DFT results

Task: estimate the DFT (PBEsol) result for PtNi3Al4 (Cmmm) (remark: without LO-TO splitting).
Answer: highest optical phonon frequency at Γ 388 cm^-1

Task: estimate the GFN1-xTB (tight binding) result for Ag5Cl3Br2 (Immm).
Answer: hole effective mass (harmonic mean over directions) 1.004 m_0, GH 8.35 GPa, aggregate Young's modulus Y (VRH) 23.89 GPa, largest normal-mode wavenumber at the simulation cell's Brillouin-zone center 194.6 cm^-1, ν_VRH 0.431 and longitudinal wave velocity of the polycrystalline aggregate 3.448 km s⁻¹

Experimentally, Si3N4 (amorphous) has an electron affinity of 2.1 eV.
Q: What does DFT (PBEsol) give for the (0001) face of beta-Si3N4 (4.4-Å-thick slab)?
A: The electron affinity is 4.53 eV.

Q: What does HSE06@PBE give for the (010) surface of β-TaNO (P21/c) (10.1 Å film)?
A: The ionization energy is 4.01 eV.

Q: What does DFT (PBE) give for a neutral S vacancy defect (site 4 of 4) in WMo3S4Se4 (Pm) (relative to the pure elements, supercell of 24 atoms) (remark: doubtful: it includes the strain energy of another functional's geometry)?
A: The formation energy E_f is 2.94 eV.

Q: What does DFT-LDA give for the (100) face of MnP (Pnma) (5.2-Å-thick slab) (remark: doubtful)?
A: The near-Fermi-level density of states (DOS, window half-width ≈ 0.2 eV) is 0.769 states/eV per atom.

Q: What does DFT (PBE) give for the (100) face of Nb2W2Mo (C2/m) (12.9-Å-thick slab)?
A: The near-Fermi-level density of states (DOS, window half-width ≈ 0.2 eV) is 0.610 states/eV per atom.

Q: What does WC give for the (111) surface of NiAg3 (Pm-3m) (4.5 Å film) (remark: doubtful)?
A: The near-Fermi-level density of states (DOS, window half-width ≈ 0.2 eV) is 0.675 states/eV per atom.